Computed values

ZrMoS3Te (P3m1), hafnium-for-zirconium substitution (Hf(Zr)), 1 out of 4 by DFT-PBE (remark: doubtful) → density of states within about 0.4 eV of the Fermi level 0.454 states/eV per atom
SnSSe (P3m1), free-standing 2D crystal, 2-layer slab by PBE+D3(BJ) → cleavage energy 0.4 J/m²
ZrN(10-10) surface (P63/mmc), 11.0-Å-thick slab by DFT-PBEsol → work function 4.0 eV [experiment: ZrN (Fm-3m): work function 3.9 eV]
MgSn2GeO4 (Pm), sheet, 1 layer by DFT (LDA) → mean electron mass 0.55 electron masses
Ti2CO (R-3m), neutral titanium-site vacancy (V(Ti)), 28-atom supercell, referenced to the pure elements by DFT-PBE (remark: doubtful: it includes the strain energy of another functional's geometry) → defect formation energy 2.9 eV
Ba2AgSi3 (Fddd) by DFT-PBEsol (remark: doubtful: it includes the strain energy of another functional's geometry) → energy of formation -0.5 eV per atom
ordered InAs0.8Sb0.2 (Cm) by DFT-PBEsol → lattice constant a 14.48 Å, lattice constant b 4.371 Å, lattice constant c 10.70 Å, β of the conventional cell 119.6 °
alpha-LiBO2(010) surface, 10.9-Å-thick slab by LAK (remark: doubtful: it includes the strain energy of another functional's geometry) → surface energy 0.8 J/m²
YMnCo (Imma) by DFT-PBEsol → lattice constant a 5.066 Å, lattice constant b 5.198 Å, lattice constant c 6.920 Å
NaS (P31m), neutral sulfur-site vacancy (V(S)) (site 2 of 2), S-rich environment, 36 atoms per supercell by vdW-DF-cx (remark: doubtful: it includes the strain energy of another functional's geometry) → defect formation energy 0.8 eV
beta-Zn2V2O7 (C2/m), (110) surface, 5.0 Å film by DFT-PBEsol → surface energy 0.4 J/m²
TiGe2O6 (C2) by SCAN (remark: doubtful: it includes the strain energy of another functional's geometry) → energy of formation -2.2 eV per atom
ordered Al0.5In0.5CuO2 (P-3m1), neutral copper-site vacancy (V(Cu)), 32-atom supercell, referenced to the pure elements by DFT (r2SCAN) (remark: doubtful: it includes the strain energy of another functional's geometry) → defect formation energy 1.2 eV
ordered Ta0.5Nb0.5C(11-20) surface (P-6m2), 9.1-Å-thick slab by PW91 → work function 4.0 eV
InAl2N3(11-20) surface (P3m1), 9.8-Å-thick slab by DFT (LDA) (remark: doubtful: it includes the strain energy of another functional's geometry) → surface energy 1.9 J/m²
Sn (P63/mmc) by DFT-PBE → lattice constant a 4.698 Å, lattice constant c 15.37 Å, density 5.368 g/cm³, mean distance to the nearest neighbour 2.874 Å, shortest distance between two atoms other than H 2.871 Å [experiment: Sn (β, I41/amd): density 7298.4 kg/m³, or 7.2984 g/cm³ (288 K)]